a-In-Zn-O (cation ratio In:Zn = 1:5), In atom (bonded to 6 O; 3.05 Å from the defect) at an O vacancy (charge +2; the missing O was bonded to 4 Zn; nearest metals Zn at 1.7 Å, Zn at 2.4 Å, Zn at 2.7 Å, Zn at 2.9 Å and In at 3.1 Å); r²SCAN (remark: not checked against measurements; a learned potential made the glass; includes a lasting rearrangement of the glass; without the cell's charged background, about 0.2 eV higher per unit of positive charge; with the core hole its sign may differ); initial-state ΔBE(In 1s) vs. the In mean in the defect-free film -0.08 eV; initial-state contribution to the In 1s binding energy shift, referenced to the same atom with no defect present 0.16 eV